compound; functional; remark; result
Sb21Se54Te25 glass; r²SCAN+rVV10; a learned potential made the glass; "density 5.206 g/cm³; Young's modulus 18.9 GPa; mean bond length 2.638 Å; formation energy -0.0415 eV/atom"
amorphous Al36La36Si28 oxide; r2SCAN; a learned potential made the glass; formation energy -3.317 eV/atom
B25Co19Fe56 glass; r2SCAN; a learned potential made the glass; "density 7.478 g/cm³; mean coordination 12.0; mean bond length 2.427 Å; formation energy -0.00644 eV/atom"
Al2O3-SiO2-Y2O3 glass (40.4 mol% Al2O3 and 6.6 mol% Y2O3, balance SiO2); r2SCAN; a learned potential made the glass; formation energy -3.094 eV/atom
As15Se66Te19 glass; r²SCAN+rVV10; a learned potential made the glass; "density 4.682 g/cm³; Young's modulus 14.3 GPa; mean coordination 2.21; mean bond length 2.479 Å; formation energy 0.0511 eV/atom"
amorphous Si59Mg21P13Ge7 oxide; r2SCAN; a learned potential made the glass; static dielectric constant 5.06
Co0.6Ti0.1W0.1B0.2 glass; r2SCAN; a learned potential made the glass; "density 9.410 g/cm³; mean coordination 12.0; mean bond length 2.473 Å; formation energy -0.0256 eV/atom"
ZrO2-TiO2-HfO2-La2O3 glass (29.2 mol% TiO2, 23.8 mol% HfO2 and 8.1 mol% La2O3, balance ZrO2); r2SCAN; a learned potential made the glass; static dielectric constant 22.5
HfO2-TiO2-Al2O3 glass (20.9 mol% TiO2 and 9.9 mol% Al2O3, balance HfO2); r²SCAN+rVV10; a learned potential made the glass; "density 7.642 g/cm³; Young's modulus 138 GPa; mean coordination of the cations 6.01; mean bond length 2.038 Å; formation energy -3.57 eV/atom"
amorphous Sn49Si28In23 oxide; r2SCAN; a learned potential made the glass; static dielectric constant 11.1
As23Ge14S40Se23 glass; r²SCAN with HSE06's shift; a learned potential made the glass; refractive index at 1550 nm 2.333
C0.65B0.28H0.07 glass (ρ = 3.063 g/cm³); r²SCAN+rVV10; a learned potential made the glass; "Young's modulus 635 GPa; mean coordination 4.24; mean bond length 1.577 Å; formation energy 0.506 eV/atom; pressure 30 GPa"
C0.72H0.28 glass (ρ = 2.753 g/cm³); r²SCAN+rVV10; a learned potential made the glass; "Young's modulus 527 GPa; mean coordination 3.71; mean bond length 1.502 Å; formation energy 0.372 eV/atom; pressure 26 GPa"
P2O5/Al2O3-doped SiO2 glass (9.9 mol% P2O5 and 7 mol% Al2O3); r²SCAN+rVV10; a learned potential made the glass; "density 2.295 g/cm³; Young's modulus 64.9 GPa; mean coordination of the cations 4.03; mean bond length 1.624 Å; formation energy -2.87 eV/atom"
Zr0.92Hf0.08O2 glass; r²SCAN+rVV10; a learned potential made the glass; "density 5.830 g/cm³; Young's modulus 147 GPa; mean coordination of the cations 6.55; mean bond length 2.135 Å; formation energy -3.66 eV/atom"
amorphous Si66Zn18Al16 oxide; r²SCAN+rVV10; a learned potential made the glass; "density 2.806 g/cm³; Young's modulus 75.1 GPa; mean coordination of the cations 4.08; mean bond length 1.720 Å; formation energy -2.80 eV/atom"
Ge28Sb12Si8Te52 glass; r²SCAN with HSE06's shift; "a learned potential made the glass; this method failed a lab check: Tauc gap, between like materials"; computed Tauc gap 0.589 eV
B35Fe56P9 glass; r2SCAN; a learned potential made the glass; "density 6.552 g/cm³; mean coordination 11.1; mean bond length 2.343 Å; formation energy -0.0340 eV/atom"
SnO2-In2O3-SiO2-Al2O3 glass (29.9 mol% SiO2, 16.2 mol% In2O3 and 3.6 mol% Al2O3, balance SnO2); r²SCAN with HSE06's shift; a learned potential made the glass; "computed Tauc gap 2.78 eV; refractive index at 633 nm 1.915"
Al2O3-Nb2O5-HfO2-SiO2 glass (24.4 mol% Nb2O5, 23.5 mol% HfO2 and 8.4 mol% SiO2, balance Al2O3); r²SCAN with HSE06's shift; a learned potential made the glass; "computed Tauc gap 4.54 eV; refractive index at 633 nm 1.911"
amorphous Hf35Zr29Al20Si16 oxynitride with 30% N; r²SCAN+rVV10; a learned potential made the glass; "density 6.293 g/cm³; Young's modulus 144 GPa; mean coordination of the cations 5.39; mean bond length 2.032 Å; formation energy -2.85 eV/atom"
Al2O3-TiO2-HfO2-SiO2 glass (30.7 mol% Al2O3, 19.6 mol% HfO2 and 10.5 mol% SiO2, balance TiO2); r²SCAN with HSE06's shift; a learned potential made the glass; "computed Tauc gap 4.40 eV; refractive index at 633 nm 1.956"
Al0.37Hf0.36Si0.27OxNy glass (N/(N+O) = 0.1); r²SCAN with HSE06's shift; a learned potential made the glass; "computed Tauc gap 5.00 eV; refractive index at 633 nm 1.864"
ZnO-In2O3-Al2O3 glass (25.7 mol% In2O3 and 17.1 mol% Al2O3, balance ZnO); r2SCAN; a learned potential made the glass; static dielectric constant 13.0